Calculated properties

| formula | space group | system | method | remark | result |
|---|---|---|---|---|---|
| near-interface Si_C centre for SiO2 on the polar faces of 4H-SiC, interface model 3 | - | 5.8 Å into the 4H-SiC from interface 2, the C face, (000-1), of 4H-SiC against SiO2, at a site bonded to 4 Si | DFT-HSE06 | one site in one model; this method missed its lab check | effective correlation energy U_eff at charge state +1 0.57 eV |
| diamond cubic Si | Fd-3m | In on Si's site next to interstitial Cr, charge +1, spin 2, about Cs symmetry, nucleus: Si with 4 Si at 2.32 to 2.36 Å, 4.84 Å from the atom with the most spin, mean of 2 alike | DFT-HSE06 | the isotropic part lacks core polarization | ²⁹Si isotropic hf coupling (Axx + Ayy + Azz)/3 -4.92 MHz; ²⁹Si dipolar hyperfine coupling T (A∥ = a_iso + 2T) -0.17 MHz |
| gas-phase ligand exchange Rh(hfac)(CO)2 + SiH2I2 → RhI(CO)2 + SiH2IOC(CF3)(CHC(CF3)(O)) | - | hfac: hexafluoroacetylacetonate | transition-state theory with Eckart tunneling on ωB97M-V//ωB97X-D3(BJ) | not checked against measurements | log₁₀ of the second-order rate constant (cm³ molecule⁻¹ s⁻¹) in the infinite-pressure limit at 100 °C -25.8; log₁₀ of the second-order rate constant (cm³ molecule⁻¹ s⁻¹) in the infinite-pressure limit at 200 °C -23.8; log₁₀ of the second-order rate constant (cm³ molecule⁻¹ s⁻¹) in the infinite-pressure limit at 300 °C -22.5; log₁₀ of the second-order rate constant (cm³ molecule⁻¹ s⁻¹) in the infinite-pressure limit at 400 °C -21.5 |
| zinc-blende gallium phosphide | - | Sc on the Ga site | DFT-r2SCAN | - | shortest Sc–P bond length, q = 0 2.49 angstrom; off-center displacement of Sc (charge state 0) 0.13 angstrom |
| (0001)-oriented SiO2 in the α-quartz phase with an uncovered, siloxane-bridged surface | - | reaction AlMe3 → AlMe2* + Me* (dissociative adsorption), 1.44 nm² cell | rev-vdW-DF2//r²SCAN+rVV10 | not checked against measurements | reactant adsorption energy (negative if bound) -0.50 eV |
| gas-phase reaction Mo((CH3)3CN)2(N(CH3)2)2 + SiH3OH → Mo((CH3)3CNH)((CH3)3CN)(N(CH3)2)2(OSiH3) | - | second reactant: a molecular model of a lone silanol, in its smallest model; surface modeled: silica | r²SCAN-D4//ωB97X-D3(BJ) | not checked against measurements | ΔH‡(298 K) relative to separated reactants on the singlet surface 1.7 kJ/mol |
| ZrO2:Al,Cl (antipolar Pbca, Al = 3.12% of cations, Cl = 1.56% of anions) | - | stress-free, one quasi-random Zr31AlO63Cl cell | HSE06 on r²SCAN+rVV10 geometries | not checked against measurements | theoretical band gap Eg (counting any defect levels) 5.14 eV |
| (In, F) co-substituted perovskite SrHfO3 (1 In on Hf sites and 1 F on O sites per 8 formula units) | - | lowest arrangement found, stress-free, space group P1, pseudocubic axes a ≤ b ≤ c | DFT-PBEsol | not checked against measurements | a 4.077 angstrom; b 4.077 angstrom; lattice constant c 4.087 angstrom; V/f.u. 67.93 Å^3; average bond angle at the anions bridging octahedra 155.5 degrees; largest deviation of α, β or γ from 90° 0.5 degrees |
| the reaction Si2H6* → 2 SiH3* on Ru(10-15) precovered with 2.4 Me-amd per nm² | - | 1.69 nm² cell, Me-amd: N,N'-dimethylacetamidinate | RPBE//rev-vdW-DF2 | an adsorbed state may be short-lived; the barrier may be far too high, as the path may not begin at the reactant's lowest pose; only an estimate, as no saddle converged | activation energy of the reverse reaction from the separately adsorbed products 1.59 eV |
| bare hexagonal La2O3(0001) surface | - | Si atom (in Cl2HSi; bonded to H and 2 Cl, and to O of the surface) of reacted SiHCl3 (split into Cl2HSi (on La and O) and Cl (on La)), coverage 0.83 per nm² | PBEsol ΔSCF on r²SCAN+rVV10 geometries | its lab check passed, but had no case like this; other products may be lower; a little less sure, as it converged slowly | Si 2p3/2 core-level binding energy (CLBE, from the surface's pre-adsorption vacuum level, aligned to one measured peak) 107.10 eV |
| pristine Ge(100) in the p(2×2) buckled-dimer reconstruction after an uptake of 9.4 Cl atoms nm⁻² | - | recoil ejection of GeCl3 from the surface, kick along the outward normal to the group GeCl3 as a whole, which has 1 Ge-Ge bond to the surface and whose Ge lies 1.39 Å below the highest atom, 1.28 nm² cell at 0 K, one trajectory after a recoil of 2.729 eV | r²SCAN molecular dynamics | may be off, as the trajectory didn't conserve energy well | net rise of the GeCl3 over the first 34.08 fs 0.560 angstrom; net rise of the GeCl3 over the first 69.81 fs 1.05 angstrom; net rise of the GeCl3 over the first 114.46 fs 1.53 angstrom; net rise of the GeCl3 over the first 185.91 fs 2.00 angstrom; net rise of the GeCl3 over the first 315.41 fs 2.51 angstrom |
| a-In-Ga-O (cation ratio In:Ga = 2:1) | - | O atom (bonded to 3 In and 1 Ga; 2.76 Å from the defect) at an O vacancy (charge 0; the missing O was bonded to 3 In; nearest metals In at 1.6 Å, In at 1.9 Å, In at 2.3 Å, In at 3.3 Å and In at 3.5 Å) | LAK on r²SCAN geometries | such values missed their lab check; a learned potential made the glass | C_Q (e²qQ/h) of ¹⁷O -2.17 MHz |
| Ta (tantalum) | Im-3m | random substitution of tantalum by molybdenum, 3.0 per 100 lattice sites, atoms at rest, averaged over directions | LDA + Kubo-Greenwood on PBEsol geometries | spin-orbit coupling, which is left out, would probably raise it | residual resistivity ρ0 2.5 μΩ·cm; specific residual resistivity of the defects ρ0/c 0.83 μΩ cm per % of sites |
| beta-Ga2O3 | C2/m | N on O's site next to a vacancy of Ga, on the Ga site with 4 O neighbours at a mean 1.84 Å and the O site with 3 Ga neighbours at a mean 1.87 Å, net spin 1 μB at charge +1 and 2 μB at charge 0, in a metastable form at charge +1 | DD-r²SCAN | it has rearranged away from the named sites; the same atoms are lower as another defect; one charge is never the lowest (negative U) | donor level (+1/0) above Ev 3.25 eV; donor ionization energy (+1/0) 2.29 eV |
| layered hexagonal AlN alloyed with Mg and Ge (8.33% and 8.33% of the cation sublattice, respectively), flat layers imposed | - | stress-free, one quasi-random Al40Mg4Ge4N48 cell | HSE06 on r²SCAN+rVV10 geometries | this method missed its lab check | theoretical band gap Eg (counting any defect levels) 3.72 eV |
| wurtzite AlN | P63mc | Mg on Al's site next to S on N's site, charge +1, spin 1/2, about Cs symmetry, nucleus: N with 4 Al at 1.87 to 1.90 Å, 2.92 Å from the atom with the most spin, mean of 2 alike | DD-PBE0 on HSE06 geometries | - | ¹⁴N Fermi contact hyperfine constant 1.72 MHz; axial part b of the ¹⁴N hyperfine interaction (A∥ = a_iso + 2b) 2.52 MHz; ¹⁴N quadrupole coupling constant e²qQ/h 0.14 MHz; spin-up minus spin-down electron count in the atom's Voronoi cell 0.043 electrons |
| Ti3SiC2 (titanium silicon carbide) | P63/mmc | Mg at an interstitial site | RPBE on r²SCAN geometries | not checked against measurements; a lower, disordered structure isn't counted; it pushes an atom of Si off its site | Mg defect formation energy (reference: elemental bulk Mg) 2.45 eV |
| AuAl2 | Fm-3m | Mg on Au's site | DFT-r2SCAN | not checked against measurements | dissolution energy of Mg with elemental bulk Mg and Au as reference states 3.16 eV |
| stepped Mo(321) with one Mo atom at a depth of 2.3 Å replaced by Nb | - | - | rev-vdW-DF2 | - | height of Nb relative to the top atomic plane of the clean surface -2.32 angstrom; Nb offset from the lattice site 0.00 angstrom; minimum Nb–Mo interatomic distance 2.59 angstrom; Bader charge on Nb 0.65 e; largest atomic displacement in the host lattice 0.09 angstrom |
| reaction Ni(CH2CHCH2)(Cp)* → Ni(CH2CHCH)(Cp)* + H* on Ni-terminated δ-Ni2Si(100) (axes b < a < c) precovered with 4.8 I per nm² | - | 1.05 nm² cell | harmonic transition-state theory on RPBE//rev-vdW-DF2 | the barrier may be too high, as the path starts above the reactants' lowest state; the layer rearranges into a higher form than its reference, and a lower one may exist; may be too fast, as any rise to the separated fragments isn't counted; the reactant is unbound in this method, so this means little | decadic logarithm of the forward rate coefficient in s⁻¹ at 200 °C -7.4; decadic logarithm of the forward rate coefficient in s⁻¹ at 300 °C -4.0; decadic logarithm of the forward rate coefficient in s⁻¹ at 400 °C -1.5 |
| ML ZrSe2/ML Al2Se3 vdW heterostructure (Al2Se3 in the polar α-In2Se3 phase) | - | 1×1 on 1×1 cells, the polar layer strained to fit, the polar layer's dipole away from ZrSe2, which lies on its sixfold side | r²SCAN+rVV10 | not checked against measurements | interlayer binding energy per unit area 16.76 meV Å⁻²; d_int (distance between the layers' facing atomic planes) 3.170 angstrom; electrostatic potential jump across the slab, top minus bottom vacuum -1.964 V; transferred electron density Δn from the polar layer to ZrSe2 1.26 ×10¹² cm⁻² |
| initially adsorbate-free p(2×2) buckled-dimer Si0.5Ge0.5(100), bearing 6.5 adsorbed HF per nm² | - | 1.23 nm² cell | r²SCAN+rVV10 | a rebuilt layer, which a real surface needn't reach; from a provisional projection; one random arrangement of the alloy | ⟨ICOHP⟩ of intact Si–Ge back bonds before modification (lifted surface Si bearing 3 added F) -5.12 eV; ICOHP on the modified surface averaged over the intact backbonds to Ge neighbors of a raised surface Si bearing 3 added F -6.30 eV |
| amorphous Ga-Zn oxide (Ga:Zn = 1:2) | - | O atom (of a hydroxyl; neighbours Ga at 2.04 Å (which has 5 O), Zn at 2.08 Å (4 O); H at 0.979 Å; 0.98 Å from the defect) at interstitial H (charge +1; as a hydroxyl; nearest metals Ga at 2.4 Å, Zn at 2.5 Å, Zn at 2.6 Å, Zn at 2.8 Å and Ga at 2.9 Å) | LAK on r²SCAN geometries | such values missed their lab check; a learned potential made the glass; includes a lasting rearrangement of the glass | C_Q (e²qQ/h) of ¹⁷O -6.38 MHz; quadrupolar asymmetry 0.74 |
| alpha-TeO2 | P41212 | Ca on Te's site | DFT-HSE06 | a further charge may be stable | highest stable charge state 0.00 e; lowest stable net charge -2 e |